| Crystal | Space group | Functional | Result |
|---|---|---|---|
| monoclinic CaGeSiO$_{5}$ | C2/c, No. 15 | r²SCAN | 2p orbital population per O atom (occupied states) 5.1; band center ε_2p − E$_{VBM}$ of occupied O states -2.63 eV |
| orthorhombic Sc$_{2}$GaBi intermetallic | Cmcm, No. 63 | r²SCAN | unsigned quadrupole coupling constant (QCC) of Bi 22.6 MHz; position of the highest-frequency peak in the bismuth NQR spectrum 3.76 MHz |
| rhombohedral Ge$_{4}$P$_{3}$ | R$\bar{3}$m, No. 166 | r2SCAN+rVV10 | bandwidth of hyperbolic dispersion 0.00 eV; average interband dielectric loss factor ε″ over the 800–2500 nm band 45 |
| monoclinic niobium palladium sulfide (Nb$_{2}$PdS$_{5}$) | C2/m, No. 12 | r²SCAN | solar absorptance α$_{s}$ (opaque) 64 %; VLT (10 nm film) 46 %; bandwidth of hyperbolic dispersion 0.00 eV; average interband dielectric loss factor ε″ over the 800–2500 nm band 13 |
| rhombohedral magnesium copper antimonide (MgCu$_{9}$Sb$_{2}$) | R$\bar{3}$m, No. 166 | r²SCAN | interband imaginary permittivity ε″ at 0.5 eV 163; interband imaginary permittivity ε″ at 0.75 eV 88; interband imaginary permittivity ε″ at 1 eV 62; interband imaginary permittivity ε″ at 1.25 eV 41; interband imaginary permittivity ε″ at 1.5 eV 32; interband imaginary permittivity ε″ at 2 eV 18 |
| TlMn2SnO6 | P1 | r2SCAN+U | E$_{f}$ -1.69 eV/atom |
| triclinic C$_{14}$H$_{18}$F$_{4}$I$_{2}$N$_{2}$S$_{2}$ | P$\bar{1}$, No. 2 | r2SCAN + spin-orbit coupling | spin splitting of the valence band 0.00 meV; VB spin-splitting coefficient α 0.00 eV Å; CB spin splitting 0.00 meV; SOC-induced spin-splitting parameter α (conduction band) 0.00 eV Å |
| monoclinic Cs$_{2}$Sb$_{3}$O$_{8}$ | C2/m, No. 12 | r²SCAN | E$_{f}$ -1.57 eV/atom |